Computed values

1. monoclinic HfO2, (Cu_i + Lu_Hf) complex, charge +1, spin 1/2, about C1 symmetry, nucleus: Cu with 4 O at 1.90 to 1.92 Å and 2 Hf at 2.55 Å, part of the defect and with the most spin: r2SCAN on HSE06 geometries (remark: not checked against measurements) copper-63 quadrupolar coupling constant 8.48 MHz